Simulation summary

r2SCAN predicts that Cd7Se5Te2 (R3m) has a lattice constant a of 4.426 Å, a lattice constant c of 75.86 Å, a density of 5.561 g/cm³ and a mean distance to the nearest neighbour of 2.680 Å. r2SCAN predicts that CaMg2Hg3O6 (C2/m) has a calculated smallest direct gap of 2.805 eV. PBEsol gives Sr2UNiO6 (Fm-3m) a density of 7.069 g/cm³, a mean distance to the nearest neighbour of 2.175 Å, a lattice constant a of 8.111 Å and a mean distance from the Ni site to its 6 nearest neighbours of 1.994 Å. MVS gives V3Ru2 (P4/mmm) (-2% biaxial strain in the (110) plane) a density of states within about 0.2 eV of the Fermi level of 1.042 states/eV per atom. PBEsol predicts that InBiSe2 (Pm) has a volume of 27 Å³/atom. LDA predicts that NbPt3 (Pm-3m) has a calculated band gap of 0.0 eV. PBEsol predicts that HfVCSi (R3m) has a volume of 13 Å³/atom. LDA predicts that ordered CrS1.5Se0.5 (P3m1) has a calculated band gap of 0.2 eV. SevenNet-0 (machine-learned potential) gives Nb4W2CoCu (R-3m) a lowest optical phonon at the zone centre (negative if imaginary) of 28.17 cm⁻¹. PET-OMAD-S+D3(BJ) (machine-learned potential) predicts that Be2HgSe3 (Cc) (remark: without LO-TO splitting) has a highest zone-center phonon of 543 cm-1. r2SCAN gives ZrSn2O6 (P-31m) (remark: doubtful) a hole mass (harmonic mean over directions) of 1.367 m_e. LDA gives NbMoS4 (R3m) (at 1.5 GPa) (remark: doubtful: the average over energy may be far from the value at the Fermi level itself, and can even change the other way) a density of states within about 0.2 eV of the Fermi level of 0.441 states/eV per atom.